When Ag_Pd in Nb2Mn3Pd (space group P6_3/mmc, hexagonal) (on 1 of 6 sublattice sites) is calculated with DFT-LDA (remark: doubtful: the average over energy may be far from the value at the Fermi level itself, and can even change the other way), the DOS near EF (about ±0.4 eV) is 1.010 states/eV per atom. When antiperovskite Ni3ZnC is calculated with optB86b-vdW, the DOS near EF (about ±0.4 eV) is 0.703 states/eV per atom.